First-principles data

compound, symmetry, functional, ΔH_f [eV/atom]
Cs₂V₄O₉, I4̄2d, r2SCAN+U, -2.49
Cs₂MgGeO₄, Pc, r²SCAN, -2.17
Ca3Ce2PuP6, C2/m, r²SCAN, -1.48
SrSn₅Br₁₂, C2/m, r2SCAN+rVV10, -1.04
Sr₂Pt₇, R3̄m, r²SCAN, -0.73
HfPd₆Ge, Cmmm, r²SCAN, -0.60
Rb₂UCl₅, Pnma, r2SCAN+U, -2.31
RbHgInCl₄, P2₁/m, r2SCAN+rVV10, -1.42
Ru₂AuGa₃, P4/mmm, r²SCAN, -0.27
CdGa2SiO6, C2/c, r²SCAN, -2.15
NiRu₂Pt₂, I4/mmm, r²SCAN, -0.05
Sc₈Co₂Sn, C2/m, r²SCAN, -0.21
LiLuP2S6, C2/c, r2SCAN+rVV10, -1.03
Sr₃Pd₂O₅, Immm, r²SCAN, -2.10
Ti2Fe4GaAl, P4/mmm, r²SCAN, -0.22
Sr₂ErNpN₄, P2/m, r²SCAN, -1.46